DFT results

InOCl [#59] (evaluated at temperature T = 300 K) was studied in r2SCAN+rVV10, where its median vg (heat carriers, lowest-κ direction) equals 1.2 km s⁻¹ and its median τ of heat-carrying phonons along the direction of lowest κ equals 47 ps.

Ag2Mn3S6 [#12] (evaluated at temperature T = 300 K) was studied in r2SCAN meta-GGA, where its median vg (heat carriers, lowest-κ direction) equals 0.96 km s⁻¹ and its median τ of heat-carrying phonons along the direction of lowest κ equals 0.97 ps.

AuP [#74] (evaluated at temperature T = 300 K) was studied in r2SCAN meta-GGA, where its median vg (heat carriers, lowest-κ direction) equals 1.2 km s⁻¹ and its median τ of heat-carrying phonons along the direction of lowest κ equals 49 ps.

PtP2S6 [#5] (evaluated at temperature T = 600 K) was studied in r2SCAN+rVV10, where its median vg of heat-carrying phonons along the κ_max direction equals 2.9 km s⁻¹ and its median τph (heat carriers, highest-κ direction) equals 18 ps.

Within r2SCAN+rVV10, Rb2Pt3S4 [#69] (evaluated at temperature T = 300 K) is found to have a median vg of heat-carrying phonons along the κ_max direction of 1.3 km s⁻¹ and a median τph (heat carriers, highest-κ direction) of 8.6 ps.

InGaSeS2 [#36] (evaluated at temperature T = 300 K) was studied in r2SCAN+rVV10, where its median vg of heat-carrying phonons along the κ_max direction equals 1.7 km s⁻¹ and its median τph (heat carriers, highest-κ direction) equals 24 ps.

AgNiFeF6 [P-31c] (at 300 K) was studied in r2SCAN+U, where its median vg of heat-carrying phonons along the κ_max direction equals 1.5 km s⁻¹ and its median τph (heat carriers, highest-κ direction) equals 3.8 ps.

Within r2SCAN meta-GGA, Pr2O2Te [#139] (evaluated at temperature T = 300 K) is found to have a median vg (heat carriers, lowest-κ direction) of 1.8 km s⁻¹ and a median τ of heat-carrying phonons along the direction of lowest κ of 17 ps.

Within r2SCAN+rVV10, YBiS3 [P21/m] (at 300 K) is found to have a median vg of heat-carrying phonons along the κ_max direction of 1.7 km s⁻¹ and a median τph (heat carriers, highest-κ direction) of 18 ps.

LiBeN [P21/c] (at 300 K) was studied in r2SCAN meta-GGA, where its median vg (heat carriers, lowest-κ direction) equals 3.2 km s⁻¹ and its median τ of heat-carrying phonons along the direction of lowest κ equals 5.1 ps.

InAlSe3 [#36] (evaluated at temperature T = 300 K) was studied in r2SCAN+rVV10, where its median vg of heat-carrying phonons along the κ_max direction equals 1.6 km s⁻¹ and its median τph (heat carriers, highest-κ direction) equals 20 ps.

VBr2 [#164] (evaluated at temperature T = 300 K) was studied in r2SCAN+U+rVV10, where its median vg (heat carriers, lowest-κ direction) equals 1.1 km s⁻¹ and its median τ of heat-carrying phonons along the direction of lowest κ equals 26 ps.

Within r2SCAN+rVV10, Cr2SeS3 [P3m1] (at 300 K) is found to have a median vg of heat-carrying phonons along the κ_max direction of 2.9 km s⁻¹ and a median τph (heat carriers, highest-κ direction) of 20 ps.

Within r2SCAN+rVV10, Ta3SBr7 [#8] (evaluated at temperature T = 300 K) is found to have a median vg (heat carriers, lowest-κ direction) of 1.2 km s⁻¹ and a median τ of heat-carrying phonons along the direction of lowest κ of 46 ps.

Within r2SCAN meta-GGA, KLaP2S6 [#14] (evaluated at temperature T = 600 K) is found to have a median vg of heat-carrying phonons along the κ_max direction of 2.0 km s⁻¹ and a median τph (heat carriers, highest-κ direction) of 3.8 ps.

Within r2SCAN+rVV10, RhSb3S8 [#166] (evaluated at temperature T = 300 K) is found to have a median vg of heat-carrying phonons along the κ_max direction of 2.2 km s⁻¹ and a median τph (heat carriers, highest-κ direction) of 12 ps.

Within r2SCAN+rVV10, ordered W0.25Mo0.75Se2 [#187] (evaluated at temperature T = 300 K) is found to have a median vg (heat carriers, lowest-κ direction) of 1.4 km s⁻¹ and a median τ of heat-carrying phonons along the direction of lowest κ of 140 ps.

Within r2SCAN meta-GGA, Zr3Al4C6 [#166] (evaluated at temperature T = 600 K) is found to have a median vg of heat-carrying phonons along the κ_max direction of 2.9 km s⁻¹ and a median τph (heat carriers, highest-κ direction) of 3.7 ps.

SrGa2Te2Se2 [#66] (evaluated at temperature T = 300 K) was studied in r2SCAN+rVV10, where its median vg of heat-carrying phonons along the κ_max direction equals 1.5 km s⁻¹ and its median τph (heat carriers, highest-κ direction) equals 11 ps.

MnCrF5 [C2/c] (at 300 K) was studied in r2SCAN+U, where its median vg of heat-carrying phonons along the κ_max direction equals 2.9 km s⁻¹ and its median τph (heat carriers, highest-κ direction) equals 0.62 ps.

Tb3ONSe2 [C2/m] (at 600 K) was studied in r2SCAN meta-GGA, where its median vg of heat-carrying phonons along the κ_max direction equals 1.4 km s⁻¹ and its median τph (heat carriers, highest-κ direction) equals 4.9 ps.

SrTb2S4 [#62] (evaluated at temperature T = 300 K) was studied in r2SCAN meta-GGA, where its median vg of heat-carrying phonons along the κ_max direction equals 1.6 km s⁻¹ and its median τph (heat carriers, highest-κ direction) equals 8.5 ps.

CsVF4 [#13] (evaluated at temperature T = 300 K) was studied in r2SCAN+U, where its median vg (heat carriers, lowest-κ direction) equals 1.4 km s⁻¹ and its median τ of heat-carrying phonons along the direction of lowest κ equals 2.3 ps.

CsGdMnSe3 [#63] (evaluated at temperature T = 300 K) was studied in r2SCAN+rVV10, where its median vg (heat carriers, lowest-κ direction) equals 1.0 km s⁻¹ and its median τ of heat-carrying phonons along the direction of lowest κ equals 18 ps.

Within r2SCAN meta-GGA, Ca2TaWN5 [#36] (evaluated at temperature T = 300 K) is found to have a median vg (heat carriers, lowest-κ direction) of 1.4 km s⁻¹ and a median τ of heat-carrying phonons along the direction of lowest κ of 4.7 ps.

GaGeSe [R-3m] (at 600 K) was studied in r2SCAN+rVV10, where its median vg (heat carriers, lowest-κ direction) equals 1.3 km s⁻¹ and its median τ of heat-carrying phonons along the direction of lowest κ equals 90 ps.

Al5P3S3 [#25] (evaluated at temperature T = 600 K) was studied in r2SCAN meta-GGA, where its median vg (heat carriers, lowest-κ direction) equals 2.1 km s⁻¹ and its median τ of heat-carrying phonons along the direction of lowest κ equals 23 ps.

D022 NbAl3 [I4/mmm] (at 600 K) was studied in r2SCAN meta-GGA, where its median vg of heat-carrying phonons along the κ_max direction equals 2.8 km s⁻¹ and its median τph (heat carriers, highest-κ direction) equals 4.5 ps.

Within r2SCAN meta-GGA, LaYO2Te [#107] (evaluated at temperature T = 300 K) is found to have a median vg (heat carriers, lowest-κ direction) of 2.2 km s⁻¹ and a median τ of heat-carrying phonons along the direction of lowest κ of 14 ps.

Co2TeO3 [C2/c] (at 600 K) was studied in r2SCAN+U, where its median vg (heat carriers, lowest-κ direction) equals 1.1 km s⁻¹ and its median τ of heat-carrying phonons along the direction of lowest κ equals 2.0 ps.

Within r2SCAN+rVV10, mackinawite (FeS) [P4/nmm] (at 600 K) is found to have a median vg (heat carriers, lowest-κ direction) of 1.4 km s⁻¹ and a median τ of heat-carrying phonons along the direction of lowest κ of 20 ps.

Within r2SCAN+rVV10, MoO2F2 [#63] (evaluated at temperature T = 300 K) is found to have a median vg of heat-carrying phonons along the κ_max direction of 2.3 km s⁻¹ and a median τph (heat carriers, highest-κ direction) of 1.8 ps.